DFT results

Crystal & Symmetry & Method & G_Hill [GPa] & Hill-averaged Young's modulus [GPa] & Elastic tensor component C11 [GPa] & Elastic tensor component C12 [GPa] & Elastic tensor component C13 [GPa] & Elastic tensor component C33 [GPa] \\
\hline
tetragonal Ta-Ru-Ni compound Ta2RuNi & P4/mmm & PET-OMat-S (machine-learned potential) & 59.38 & 163.6 & 259.3 & 200.3 & 196.3 & 307.7 \\